ordered Ta0.5Nb0.5C (space group P-6) by PBE → density of states within about 0.4 eV of the Fermi energy 0.556 states/eV per atom
B2 Si1 V5 (space group Fmmm) by r2SCAN+SOC → density of states within about 0.4 eV of the Fermi energy 0.399 states/eV per atom
Si2 Zr1 (space group Fddd) by r²SCAN → density of states within about 0.4 eV of the Fermi energy 0.324 states/eV per atom
ordered CdS0.5Se0.5 (space group R-3m), neutral S vacancy, 28-atom supercell by PBEsol → density of states within about 0.4 eV of the Fermi energy 0.128 states/eV per atom
ordered Zn0.75Cd0.25O (space group Pm-3m) by PBE+D3(BJ) (remark: doubtful) → density of states within about 0.4 eV of the Fermi energy 0.033 states/eV per atom
As2 Co2 Cs1 (space group I4/mmm) by r²SCAN → density of states within about 0.4 eV of the Fermi energy 0.532 states/eV per atom
C1 Hf1 N1 Ti1 (space group R3m), C-site P, 1 out of 7 by RPBE → density of states within about 0.4 eV of the Fermi energy 0.304 states/eV per atom
Hf3VSi4Ge4 (space group C222) by PBEsol → density of states within about 0.4 eV of the Fermi energy 0.305 states/eV per atom, mixing enthalpy with respect to F222 VSiGe and F222 HfSiGe 22.34 meV per atom
Ge3C2S2 (space group P3), Cl substituting for S (3-fold site), 1 in 8 by LDA → density of states within about 0.4 eV of the Fermi energy 0.248 states/eV per atom
NiAs-type NiBi (space group P6_3/mmc), Bi-site Sb, 12.5% Sb substitution by PBEsol → density of states within about 0.4 eV of the Fermi energy 0.616 states/eV per atom
Hf1 Mo1 S4 (space group P-6m2), S-site Bi (next to 3 Mo), 25% Bi substitution by r²SCAN → density of states within about 0.4 eV of the Fermi energy 0.524 states/eV per atom
AgIr3 (space group Pm-3m) by LAK → density of states within about 0.4 eV of the Fermi energy 1.403 states/eV per atom, mixing energy relative to Ir and Ag in the Fm-3m structure 508.5 meV per atom